First-principles data

amorphous In-Zn-O with In:Zn = 1:1, In atom (bonded to 5 O; 2.63 Å from the defect) at interstitial H (charge +1; as a hydroxyl; nearest metals Zn at 2.5 Å, In at 2.6 Å, In at 2.6 Å, In at 2.7 Å and In at 3.1 Å) by r²SCAN (remark: such values missed their lab check, which had only other elements; a learned potential made the glass; includes a lasting rearrangement of the glass) -> C_Q (e²qQ/h) of ¹¹⁵In 294 MHz, asymmetry parameter η of the electric field gradient tensor 0.86
fluorinated wurtzite ZnO(10-10), with 11.9 F per nm², etch step HF(g) → F (on 3 Zn) + H (on 1 O), with the surface's O-Zn parted (HF splitting its H-F bond, starting over Zn and O), 1.34 nm² cell by RPBE//r2SCAN+rVV10 (remark: not checked against measurements; a higher saddle may lie on the way; a lower path may exist; the saddle covers only a later part of the step; the saddle covers only part of the step; the surface is metastable, as it has a lower form) -> Ea,rev -0.20 eV